{"formula": "amorphous InGaZnO4 (a-InGaZnO4)", "case": "O atom (neighbours Zn at 1.94 Å (which has 4 O), Zn at 1.98 Å (4 O), Zn at 2.02 Å (5 O), Zn at 2.06 Å (4 O); 3.24 Å from the defect) at an O vacancy holding one H (charge -1; as H on metal; the missing O was bonded to 2 Ga and 1 Zn; nearest metals Ga at 1.9 Å, Zn at 2.5 Å, Ga at 2.9 Å, Ga at 3.1 Å and In at 3.6 Å)", "xc": "LAK on r²SCAN geometries", "remark": "such values missed their lab check; a learned potential made the glass; metals trap two of the electrons, and in HSE06 such forms are almost never as stable as charge +1; includes a lasting rearrangement of the glass; the sign means little, as η is near 1", "¹⁷O C_Q [MHz]": 1.95, "asymmetry parameter of the nuclear quadrupole interaction": 0.89}